Task: estimate the a collision-limit estimate on r2SCAN-D4//PBE0-D3(BJ) result for the gas-phase reaction GeMe2(OMe)2 → GeMe(OMe)2 + Me (remark: not checked against measurements).
Answer: upper-bound log10 k(p→∞) at 200 °C, with k in s⁻¹ -15.1, upper-bound log10 k(p→∞) at 300 °C, with k in s⁻¹ -9.1 and upper-bound log10 k(p→∞) at 400 °C, with k in s⁻¹ -5.0

Q: What does PBEsol ΔSCF on r2SCAN geometries give for In on Ga's site next to interstitial Ga in beta-Ga2O3 (C2/m) (charge +1, on the Ga site with 6 O at 1.94 to 2.07 Å, atom: In with 6 O at 2.09 to 2.22 Å, part of the defect) (remark: such values missed their lab check, which had only other elements)?
A: The In 3d core-level binding energy shift relative to substitutional In on the Ga site in charge state 0 is 0.37 eV.

Q: What does DD-RSH-CAM give for interstitial Fe (Fe_{i}) in 3C-SiC?
A: The nearest-neighbour Fe–C distance, charge state +3 is 1.93 Å, the nearest-neighbour Fe–Si distance, charge state +2 is 2.10 Å, the nearest-neighbour Fe–Si distance, charge state +1 is 2.07 Å and the nearest-neighbour Fe–C distance, charge state 0 is 1.90 Å.

Task: estimate the rev-vdW-DF2 result for Al(CH3)Cl on Cu(111).
Answer: d_min(Al–Cu), adsorbate Al to surface Cu 2.48 Å, d_min(Cl–Cu), adsorbate Cl to surface Cu 2.52 Å, r(Al–C) within the adsorbate 1.95 Å, r(C–H) within the adsorbate 1.10 Å and r(Al–Cl) within the adsorbate 2.25 Å

Task: estimate the DFT-r2SCAN result for the V_Si–Br complex in TiSi2 (Fddd, #70) (Br coordinated by 5 Ti and 9 Si, vacancy formation energy included, Br referenced to Br2 gas and removed Si to elemental Si) (remark: not checked against measurements).
Answer: E_sol (no ZPE) 1.65 eV and zero-point-corrected energy of solution ΔE_sol 1.67 eV

Q: What does B2GP-PLYP-D3(BJ)//ωB97X-D3(BJ) give for the gas-phase dissociative ionization e⁻ + SiCpH2 → SiCpH⁺ + H + 2 e⁻ (remark: not checked against measurements)?
A: The thermochemical threshold at 0 K is 9.58 eV.

Q: What does DD-RSH-CAM give for a Ru atom occupying a Zn lattice site (RuZn) in ZnTe (F-43m, #216) (remark: spin-orbit coupling matters here, and is left out; less sure for a partly filled d or f shell)?
A: The (+1/0) level relative to the valence band maximum is 0.53 eV, the (+1/0) level's depth below the conduction band minimum is 2.28 eV, the (0/−1) level relative to the valence band maximum is 1.05 eV and the (0/−1) level's depth below the conduction band minimum is 1.75 eV.

Task: estimate the DFT-PBEsol result for perovskite CaTiO3 with 1 Y for Ti and 1 F for O in 8 formula units (lowest arrangement found, stress-free, space group P1, pseudocubic axes a ≤ b ≤ c) (remark: the same calculation in r2SCAN+rVV10 missed its lab check; the cell is polar, so this may be a frozen ferroelectric's response).
Answer: soft-mode wavenumber along a 92 cm-1, frequency of the soft mode polarized along b 85 cm-1, soft-mode frequency (E ∥ c) 85 cm-1, ratio of the soft-mode dielectric strength to the ionic permittivity along a 0.31, soft-mode fraction of the ionic dielectric constant along b 0.28 and fractional soft-mode contribution to ε_ion along c 0.33

Task: estimate the DFT-r2SCAN result for a Zn atom (bonded to 4 O; 2.90 Å from the defect) at an O vacancy holding one H (charge +1; as H on metal; the missing O was bonded to 1 In, 1 Ga and 2 Zn; nearest metals Ga at 1.7 Å, In at 2.2 Å, Zn at 2.9 Å, Zn at 3.0 Å and Zn at 3.0 Å) in amorphous In-Ga-Zn-O (In:Ga:Zn = 3:1:2) (remark: such values missed their lab check; a learned potential made the glass; includes a lasting rearrangement of the glass).
Answer: ⁶⁷Zn quadrupole coupling constant (C_Q) 14.7 MHz and asymmetry ηQ of the quadrupole coupling tensor 0.74

Task: estimate the HISS result for an O vacancy binding two H atoms in amorphous In-Zn-O (In:Zn = 1:1) (mean value over the sites) (remark: a learned potential made the glass; not checked against measurements).
Answer: reaction energy (eV/H) for vacancy filling from gaseous H2, empty q = 0, filled q = 0, Fermi level pinned at the CBM, negative = favorable 0.16 eV and reaction energy (eV/H) for vacancy filling from gaseous H2, empty q = +2, filled q = 0, Fermi level pinned at the CBM, negative = favorable 0.17 eV

Q: What does transition-state theory with Eckart tunneling on PBE0-D3(BJ)//ωB97X-D3(BJ) give for the gas-phase reaction Ru(chd)(CO)2 + Si(OH)(OSiH3)3 → RuH(OSi(OSiH3)3)(chd)(CO)2 (second reactant: a molecular model of a lone silanol; surface modeled: silica; chd: 1,3-cyclohexadiene) (remark: not checked against measurements; part of the path wasn't followed, so the barrier may be higher)?
A: The log10 k_HPL at 100 °C (k in cm³/molecule/s) is -26.8, the log10 k_HPL at 200 °C (k in cm³/molecule/s) is -25.0, the log10 k_HPL at 300 °C (k in cm³/molecule/s) is -23.7 and the log10 k_HPL at 400 °C (k in cm³/molecule/s) is -22.8.

Task: estimate the RPBE//rev-vdW-DF2 result for bond scission in MoO2(HCl)(NH)Cl* to give MoO2(NH)Cl* and HCl* on a β-Mo2N(001) slab terminated by Mo and N atoms (remark: this method puts whole depositions too far uphill; the program warned about an electronic state).
Answer: energy of reaction with all species adsorbed separately 0.07 eV